- Sr2ZrSnO6 (P4/mmm), under 9 GPa pressure: rigid-ion Morse (force field) volume per atom 13.3 Å3/atom